Calculated properties

crystal & space group & method & largest spin moment on one atom [μB] & largest orbital moment on one atom, in size [μB] \\
\hline
KYNiCl6 & P312 & PBEsol+SOC & 1.437 & 0.133 \\
Ni2PbF6 & #162 & r2SCAN+SOC & 1.753 & 0.087 \\